Simulation summary

formula & space group & theory & mean distance between the Na site and its first-shell neighbors [Å] \\
\hline
Na₄NiPdAs₄ & No. 12 & PBEsol & 3.299 \\
CsNa₃Se₆ & No. 8 & PBEsol & 3.270 \\
Na₄Sb₃Br₃ & No. 8 & PBEsol & 2.843 \\